the sodium zirconium osmium oxide Na2ZrOsO6 in No. 225 was studied in r2SCAN, where its density of states at the Fermi level with spin-orbit coupling equals 0.29 per eV per atom and its SOC-corrected cohesive energy equals 5.42 eV atom⁻¹.

Within r2SCAN, the barium silver arsenide BaAg2As2 in No. 139 is found to have an EFG tensor eigenvalue Vzz for As of 23.8 ×10²¹ V/m², an asymmetry parameter of the electric field gradient at As of 0.00, a magnitude of the As quadrupole coupling constant of 179 MHz and a highest nuclear quadrupole resonance frequency of arsenic of 89.4 MHz.

Within r2SCAN, the Ag-Ga-Al compound Ag3GaAl2 in No. 59 is found to have a worst-axis resistivity scaling figure of merit ρ0 × λ of 16.7 ×10⁻¹⁶ Ω m².

Within r²SCAN+SOC, SrSbF7 in P-1 is found to have a valence-band spin splitting of 0.00 meV, an α (VB spin splitting) of 0.00 eV Å, a spin-splitting energy ΔE (CB) of 0.00 meV and a SOC-induced spin-splitting parameter α (conduction band) of 0.00 eV Å.